{"formula": "FeRb2I4", "sg": "P2_1", "case": "neutral iodine vacancy (site 3 of 4), vs. pure elements, 28 atoms/cell", "xc": "PBEsol", "formation energy [eV]": 2.12}
{"formula": "Ga24K23CsH24", "sg": "Cm", "xc": "HISS", "remark": "doubtful", "calculated widest band gap in the vicinity of the Fermi level [eV]": 0.219, "calculated energy of the lowest unoccupied state relative to the highest occupied state [eV]": 0.219}
{"formula": "MoNbSiGe3", "sg": "Amm2", "xc": "r2SCAN-L", "volume [Å3/atom]": 15.4}
{"formula": "Nb5Ba2O9", "sg": "P4/mmm", "case": "lanthanum at the barium position, 1/4 substitution", "xc": "r2SCAN+SOC", "remark": "doubtful: it includes the strain energy of another functional's geometry", "substitutional energy [eV]": 0.42}
{"formula": "Co5Fe2Ti", "sg": "I4/mmm", "case": "(100) facet, film 9.6 angstroms in thickness", "xc": "PBEsol", "remark": "doubtful", "workfunction [eV]": 4.77}
{"formula": "Al2CuRh3", "sg": "P4/mmm", "xc": "r2SCAN", "a-axis length [Å]": 2.967, "lattice parameter c [Å]": 8.879}
{"formula": "Sr3Pt4Al4", "sg": "I-42m", "xc": "mBEEF", "N(E) within ~0.4 eV of EF [states/eV per atom]": 0.441}
{"formula": "Ta2NiSe6", "sg": "C2/m", "case": "2D slab, 1-layer-thick film", "xc": "r2SCAN+D3(BJ)", "formation enthalpy [eV/atom]": -0.67}
{"formula": "InCdZn6Ca8", "sg": "Cmmm", "xc": "N12", "remark": "doubtful: it includes the strain energy of another functional's geometry", "E_mix (ref. Ca4Zn3In and Ca4Zn3Cd, both I4/mmm) [meV/atom]": 0.724}
{"formula": "PdRu3Ti8", "sg": "P4/mmm", "case": "neutral antisite titanium on the ruthenium sublattice (site 2 of 2), vs. pure elements, 48 atoms/cell", "xc": "r2SCAN+SOC", "remark": "doubtful: it includes the strain energy of another functional's geometry", "formation energy [eV]": 2.25}
{"formula": "Al2NbTi", "sg": "P4/mmm", "xc": "HISS+SOC", "N(E) within ~0.4 eV of EF [states/eV per atom]": 0.404}
{"formula": "SnCu2Au2Sb", "sg": "I4mm", "case": "(100) facet, film 6.2 angstroms in thickness", "xc": "r2SCAN", "workfunction [eV]": 4.57}
{"formula": "Cd4STe3", "sg": "Pmm2", "case": "gallium at the cadmium position (next to 4 Te), 1/16 substitution", "xc": "r2SCAN", "a-axis length [Å]": 4.517, "unit cell dimension b [Å]": 9.047, "lattice parameter c [Å]": 6.358, "avg. dopant–NN distance (4 neighbors) [Å]": 2.744, "atomic volume change ΔΩ/Ω0 [%]": -0.062}
{"formula": "Mo2Ba4S5O3", "sg": "C2/m", "xc": "PBEsol+DMFT", "calculated energy gap [eV]": 0.00}
{"formula": "ScBaNaSi2O7", "sg": "P2_1/m", "case": "nitrogen at the oxygen position (site 1 of 5), 1/14 substitution", "xc": "HSE06", "calculated widest band gap in the vicinity of the Fermi level [eV]": 3.119, "calculated energy of the lowest unoccupied state relative to the highest occupied state [eV]": 3.061, "net spin magnetisation per cell [μB]": 1, "largest local magnetic moment (spin contribution) [μB]": 0.605}
{"formula": "D019 Co3Pt", "sg": "P63/mmc", "case": "neutral Co vacancy, 24-atom cell, Pt-rich", "xc": "r2SCAN", "formation energy [eV]": 1.63}